{"formula": "TaTe2", "sg": "P63/mmc", "case": "sheet, 3 layers", "xc": "rSCAN", "density of states within about 0.2 eV of the Fermi level [states/eV per atom]": 0.795}
{"formula": "MnP-type IrSi", "xc": "r2SCAN", "density of states within about 0.2 eV of the Fermi level [states/eV per atom]": 0.366}